Simulation summary

With r²SCAN+D3(BJ), we obtain for VOBr2 (space group Immm) (no spin) an average DOS within approximately ±0.4 eV of the Fermi level of 0.632 states/eV per atom and a relative energy vs. FM start of 458.2 meV per V atom.

Calculations on MoPd4Au3 (space group I4/mmm) with DFT (PBEsol) yield an average DOS within approximately ±0.4 eV of the Fermi level of 0.812 states/eV per atom.

Calculations on ZnMgRu<sub>2</sub>Cr (space group Pmmn, no. 59) (+0.75% biaxial strain in the (100) plane) with HSEsol yield an average DOS within approximately ±0.4 eV of the Fermi level of 0.310 states/eV per atom, an E<sub>strain</sub> of 0.994 meV per atom and a mean biaxial stress (tension positive) of 1.445 GPa.

With r²SCAN+SOC, we obtain for Ru4FeAl3 (space group P4/mmm) an average DOS within approximately ±0.4 eV of the Fermi level of 0.609 states/eV per atom, a max. atomic spin moment m<sub>s</sub> of 2.765 μB and a largest magnitude of the atomic orbital moment μ<sub>L</sub> of 0.054 μB.

With r2SCAN meta-GGA, we obtain for Sn<sub>2</sub>AuAgPd<sub>4</sub> (space group P4/nmm, no. 129) an average DOS within approximately ±0.4 eV of the Fermi level of 0.383 states/eV per atom.

Calculations on TiPt (space group P4/mmm, no. 123) with HSE06 hybrid DFT yield an average DOS within approximately ±0.4 eV of the Fermi level of 0.741 states/eV per atom.

Calculations on Mo<sub>12</sub>NbTa (space group R-3, no. 148) (-0.75% biaxial strain in the (0001) plane) with HSE06 hybrid DFT yield an average DOS within approximately ±0.4 eV of the Fermi level of 0.414 states/eV per atom.

With r2SCAN meta-GGA, we obtain for PtNiAl2 (space group P4/mmm) (P4/mmm order with 33% unlike pairs) an average DOS within approximately ±0.4 eV of the Fermi level of 0.398 states/eV per atom.